First-principles data

[B3LYP-D4/C-PCM] first transition state in the aqueous oxidation of the Si-Ge bond of Si(OSiH3)2(GeH3)-GeH3 (a cluster model of SiGe under its native oxide) by H2O2, 3 further explicit waters, etchant at 1 mol/L, multistep oxidation; at this point: Si-O forms and H transfer: internuclear distance of the scissile Si–Ge bond to the leaving group = 2.405 Å, imaginary frequency (absolute value) = 411 cm⁻¹, interatomic distance r(Si-O) for the developing bond = 2.003 Å, angle between the incoming and leaving groups at the reaction center = 84 deg
[B3LYP-D4/C-PCM] first transition state in the aqueous oxidation of the Si-Ge bond of SiH2(OH)-Ge(SiH3)3 (a cluster model of SiGe) by H2O2, 3 further explicit waters, etchant at 1 mol/L, multistep oxidation; at this point: Si-O forms and H transfer: internuclear distance of the scissile Si–Ge bond to the leaving group = 2.418 Å, imaginary frequency (absolute value) = 376 cm⁻¹, interatomic distance r(Si-O) for the developing bond = 1.980 Å, angle between the incoming and leaving groups at the reaction center = 85 deg
[B3LYP-D4/C-PCM] the second transition state in the aqueous cleavage of the Si-Ge bond of Si(GeH3)F2-GeH3 (a cluster model of SiGe) by HF, 3 further explicit waters, etchant at 1 mol/L, associative path; at this point: Si-Ge breaks: internuclear distance of the scissile Si–Ge bond to the leaving group = 3.118 Å, imaginary frequency (absolute value) = 87 cm⁻¹
[B3LYP-D4/C-PCM] the first intermediate in the aqueous cleavage of the Si-Ge bond of Si(SiH3)2(OH)-GeH3 (a cluster model of SiGe) by HF, 3 further explicit waters, etchant at 1 mol/L, associative path; at this point: adduct: internuclear distance of the scissile Si–Ge bond to the leaving group = 2.603 Å, new Si–F bond length = 1.787 Å, ∠(new bond, bond to LG) = 176 deg
[B3LYP-D4/C-PCM] second transition state in the aqueous oxidation of the Si-Ge bond of SiH2(OH)-Ge(GeH3)3 (a cluster model of SiGe) by H2O2, 3 further explicit waters, etchant at 1 mol/L, multistep oxidation; at this point: 2 H transfers: internuclear distance of the scissile Si–Ge bond to the leaving group = 2.444 Å, imaginary frequency (absolute value) = 525 cm⁻¹
[B3LYP-D4/C-PCM] second intermediate in the aqueous cleavage of the Si-Ge bond of Si(GeH3)(OH)2-GeH3 (a cluster model of SiGe) by F⁻ with NH4⁺, 3 further explicit waters, etchant at 1 mol/L, its parts already together, associative path; at this point: with the bond broken and a new group on the center: internuclear distance of the scissile Si–Ge bond to the leaving group = 4.776 Å, new Si–F bond length = 1.629 Å, ∠(new bond, bond to LG) = 49 deg
[B3LYP-D4/C-PCM] 3rd TS of Si-Ge scission in SiGe wet etching (etchant HF, water solvent, cluster model SiH₂(OH)-Ge(GeH₃)₃), 3 further explicit waters, etchant at 1 mol/L, associative path; at this point: H transfer: internuclear distance of the scissile Si–Ge bond to the leaving group = 4.648 Å, imaginary frequency (absolute value) = 978 cm⁻¹
[B3LYP-D4/C-PCM] transition state in the aqueous oxidation of the Si-Ge bond of SiH2(GeH3)-GeH3 (a cluster model of SiGe) by peracetic acid with HF, 3 further explicit waters, etchant at 1 mol/L, its parts already together, one-step oxidation; at this point: Si-O forms, Ge-O forms, Si-Ge breaks, O-O breaks and 2 H transfers: internuclear distance of the scissile Si–Ge bond to the leaving group = 2.484 Å, imaginary frequency (absolute value) = 526 cm⁻¹, interatomic distance r(Si-O) for the developing bond = 1.857 Å, angle between the incoming and leaving groups at the reaction center = 75 deg
[B3LYP-D4/C-PCM] intermediate in the aqueous oxidation of the Si-Ge bond of SiH(SiH3)2-GeH3 (a cluster model of SiGe) by HO2⁻, 3 further explicit waters, etchant at 1 mol/L, multistep oxidation; at this point: adduct: internuclear distance of the scissile Si–Ge bond to the leaving group = 2.668 Å, new Si–O bond length = 1.835 Å, ∠(new bond, bond to LG) = 175 deg
[B3LYP-D4/C-PCM] second intermediate in the aqueous cleavage of the Si-Ge bond of Si(GeH3)2F-GeH3 (a cluster model of SiGe) by F⁻, 3 further explicit waters, etchant at 1 mol/L, associative path; at this point: with the bond broken and a new group on the center: internuclear distance of the scissile Si–Ge bond to the leaving group = 4.226 Å
[B3LYP-D4/C-PCM] intermediate in the aqueous oxidation of the Si-Ge bond of Si(GeH3)(OH)2-GeH3 (a cluster model of SiGe) by ClO⁻, 3 further explicit waters, etchant at 1 mol/L, multistep oxidation; at this point: adduct: internuclear distance of the scissile Si–Ge bond to the leaving group = 2.433 Å
[B3LYP-D4/C-PCM] Si(OSiH₃)₂(GeH₃)-GeH₃ in water, before any attack on the bond shown by the dash: internuclear distance of the scissile Si–Ge bond to the leaving group = 2.393 Å
[B3LYP-D4/C-PCM] second intermediate in the aqueous oxidation of the Si-Ge bond of Si(GeH3)2(OH)-GeH3 (a cluster model of SiGe) by H2O2, 3 further explicit waters, etchant at 1 mol/L, multistep oxidation; at this point: adduct: internuclear distance of the scissile Si–Ge bond to the leaving group = 2.497 Å
[B3LYP-D4/C-PCM] TS1 for Si–Ge bond cleavage in Si(GeH₃)(OH)₂-GeH₃ (SiGe cluster model) by aqueous H₂F₃⁻, 3 further explicit waters, etchant at 1 mol/L, associative path; at this point: Si-F forms and H transfer: internuclear distance of the scissile Si–Ge bond to the leaving group = 2.388 Å, imaginary frequency (absolute value) = 84 cm⁻¹, interatomic distance r(Si-F) for the developing bond = 2.274 Å, angle between the incoming and leaving groups at the reaction center = 80 deg
[B3LYP-D4/C-PCM] second transition state in the aqueous oxidation of the Si-Ge bond of Si(GeH3)2(OH)-GeH3 (a cluster model of SiGe) by peracetic acid, 3 further explicit waters, etchant at 1 mol/L, multistep oxidation; at this point: Ge-O forms, Si-Ge breaks and O-O breaks: internuclear distance of the scissile Si–Ge bond to the leaving group = 2.481 Å, imaginary frequency (absolute value) = 355 cm⁻¹
[B3LYP-D4/C-PCM] intermediate in the aqueous oxidation of the Si-Ge bond of SiH2(GeH3)-GeH3 (a cluster model of SiGe) by H2O2 with F⁻, 3 further explicit waters, etchant at 1 mol/L, its parts already together, multistep oxidation; at this point: adduct: internuclear distance of the scissile Si–Ge bond to the leaving group = 2.507 Å, new Si–O bond length = 1.995 Å, ∠(new bond, bond to LG) = 172 deg
[B3LYP-D4/C-PCM] transition state 2 for aqueous-phase rupture of the Si–Ge bond by H₂O in a Si(OH)₃-GeH₃ cluster representing SiGe, 3 further explicit waters, in pure water, associative path; at this point: Si-Ge breaks and H transfer: internuclear distance of the scissile Si–Ge bond to the leaving group = 2.986 Å, imaginary frequency (absolute value) = 133 cm⁻¹
[B3LYP-D4/C-PCM] the second transition state in the aqueous oxidation of the Si-Ge bond of Si(GeH3)(OH)2-GeH3 (a cluster model of SiGe) by HO2⁻, 3 further explicit waters, etchant at 1 mol/L, multistep oxidation; at this point: Ge-O forms, Si-Ge breaks, O-O breaks and H transfer: internuclear distance of the scissile Si–Ge bond to the leaving group = 2.589 Å, imaginary frequency (absolute value) = 419 cm⁻¹
[B3LYP-D4/C-PCM] the first intermediate in the aqueous cleavage of the Si-Ge bond of Si(GeH3)(OH)2-GeH3 (a cluster model of SiGe) by two HF, 3 further explicit waters, etchant at 1 mol/L, its parts already together, associative path; at this point: adduct: internuclear distance of the scissile Si–Ge bond to the leaving group = 2.403 Å, new Si–F bond length = 1.754 Å, ∠(new bond, bond to LG) = 91 deg
[B3LYP-D4/C-PCM] first transition state in the aqueous cleavage of the Si-Ge bond of Si(OSiH3)(GeH3)2-GeH3 (a cluster model of SiGe under its native oxide) by HF2⁻, 3 further explicit waters, etchant at 1 mol/L, associative path; at this point: Si-F forms and 2 H transfers: internuclear distance of the scissile Si–Ge bond to the leaving group = 2.389 Å, imaginary frequency (absolute value) = 274 cm⁻¹, interatomic distance r(Si-F) for the developing bond = 2.591 Å, angle between the incoming and leaving groups at the reaction center = 78 deg
[B3LYP-D4/C-PCM] first transition state in the aqueous cleavage of the Si-Ge bond of SiH2(GeH3)-GeH3 (a cluster model of SiGe) by HF with acetic acid, 3 further explicit waters, etchant at 1 mol/L, its parts already together, associative path; at this point: Si-F forms and 2 H transfers: internuclear distance of the scissile Si–Ge bond to the leaving group = 2.485 Å, imaginary frequency (absolute value) = 460 cm⁻¹, interatomic distance r(Si-F) for the developing bond = 2.022 Å, angle between the incoming and leaving groups at the reaction center = 178 deg
[B3LYP-D4/C-PCM] first transition state in the aqueous cleavage of the Si-Ge bond of SiH-Ge at a corner of a ten-atom cage cut from silicon and capped with H, as on a (111) face, with Si elsewhere (a cluster model of SiGe) by OH⁻, 3 further explicit waters, etchant at 1 mol/L, direct path with no adduct; at this point: Si-O forms, Si-Ge breaks and H transfer: internuclear distance of the scissile Si–Ge bond to the leaving group = 2.512 Å, imaginary frequency (absolute value) = 531 cm⁻¹, interatomic distance r(Si-O) for the developing bond = 2.204 Å, angle between the incoming and leaving groups at the reaction center = 175 deg
[B3LYP-D4/C-PCM] intermediate in the aqueous oxidation of the Si-Ge bond of SiH(GeH3)(OH)-GeH3 (a cluster model of SiGe) by HO2⁻, 3 further explicit waters, etchant at 1 mol/L, multistep oxidation; at this point: adduct: internuclear distance of the scissile Si–Ge bond to the leaving group = 2.553 Å
[B3LYP-D4/C-PCM] third transition state in the aqueous cleavage of the Si-Ge bond of SiH2(OH)-Ge(SiH3)3 (a cluster model of SiGe) by F⁻, 3 further explicit waters, etchant at 1 mol/L, associative path; at this point: H transfer: internuclear distance of the scissile Si–Ge bond to the leaving group = 4.126 Å, imaginary frequency (absolute value) = 1365 cm⁻¹
[B3LYP-D4/C-PCM] second activated complex formed when an aqueous OH⁻ ion cleaves the silicon–germanium bond of the SiGe model compound SiH₂(OH)-Ge(SiH₃)₃, 3 further explicit waters, etchant at 1 mol/L, direct path with no adduct; at this point: H transfer: internuclear distance of the scissile Si–Ge bond to the leaving group = 3.983 Å, imaginary frequency (absolute value) = 1186 cm⁻¹
[B3LYP-D4/C-PCM] the first transition state in the aqueous oxidation of the Si-Ge bond of SiHF2-GeH3 (a cluster model of SiGe) by H2O2, 3 further explicit waters, etchant at 1 mol/L, multistep oxidation; at this point: Si-O forms and H transfer: internuclear distance of the scissile Si–Ge bond to the leaving group = 2.400 Å, imaginary frequency (absolute value) = 448 cm⁻¹, interatomic distance r(Si-O) for the developing bond = 1.977 Å, angle between the incoming and leaving groups at the reaction center = 86 deg
[B3LYP-D4/C-PCM] fourth transition state in the aqueous cleavage of the Si-Ge bond of SiH2(GeH3)-GeH3 (a cluster model of SiGe) by HF2⁻, 3 further explicit waters, etchant at 1 mol/L, associative path; at this point: 2 H transfers: internuclear distance of the scissile Si–Ge bond to the leaving group = 4.369 Å, imaginary frequency (absolute value) = 123 cm⁻¹
[B3LYP-D4/C-PCM] the second intermediate in the aqueous cleavage of the Si-Ge bond of SiH(GeH3)(SiH3)-GeH3 (a cluster model of SiGe) by F⁻, 3 further explicit waters, etchant at 1 mol/L, associative path; at this point: with the bond broken and a new group on the center: internuclear distance of the scissile Si–Ge bond to the leaving group = 3.576 Å, new Si–F bond length = 1.692 Å, ∠(new bond, bond to LG) = 166 deg
[B3LYP-D4/C-PCM] initial intermediate in aqueous-phase Si–Ge bond breaking by HF₂⁻ in the SiH₂(OH)–GeH₃ cluster model of SiGe, 3 further explicit waters, etchant at 1 mol/L, associative path; at this point: adduct: internuclear distance of the scissile Si–Ge bond to the leaving group = 2.403 Å, new Si–F bond length = 1.805 Å, ∠(new bond, bond to LG) = 90 deg
[B3LYP-D4/C-PCM] the first intermediate in the aqueous cleavage of the Si-Ge bond of SiH3-GeH3 (a cluster model of SiGe) by HF2⁻, 3 further explicit waters, etchant at 1 mol/L, associative path; at this point: adduct: internuclear distance of the scissile Si–Ge bond to the leaving group = 2.498 Å, new Si–F bond length = 1.937 Å, ∠(new bond, bond to LG) = 180 deg
[B3LYP-D4/C-PCM] transition state 2 of the aqueous-phase Si(GeH₃)(OH)₂-GeH₃ + HCl reaction (Si–Ge scission, cluster model of SiGe), 3 further explicit waters, etchant at 1 mol/L, its parts already together, direct path with no adduct; at this point: 2 H transfers: internuclear distance of the scissile Si–Ge bond to the leaving group = 4.171 Å, imaginary frequency (absolute value) = 958 cm⁻¹
[B3LYP-D4/C-PCM] first activated complex formed as HF splits the silicon–germanium bond of SiH₂F-GeH₃ (a cluster mimicking SiGe) in aqueous solution, 3 further explicit waters, etchant at 1 mol/L, associative path; at this point: Si-F forms and H transfer: internuclear distance of the scissile Si–Ge bond to the leaving group = 2.388 Å, imaginary frequency (absolute value) = 86 cm⁻¹, interatomic distance r(Si-F) for the developing bond = 2.346 Å, angle between the incoming and leaving groups at the reaction center = 81 deg